Calculated properties

Task: estimate the r2SCAN-D4//ωB97X-D3(BJ) result for gaseous SiO (name: silicon monoxide) (remark: not checked against measurements; more diffuse functions might bind the anion more).
Answer: adiabatic electron affinity (AEA) 0.30 eV and anion vertical electron detachment energy (VEDE) 0.33 eV